First-principles data

| Compound | Space group | Method | Calculated E_gap [eV] |
|---|---|---|---|
| HfZr₅Rh₄Cu₂ | I4mm | r2SCAN-L | 0.00 |
| Ni₃PdIn₄ | Im3̄m | HSE06 hybrid DFT | 0.00 |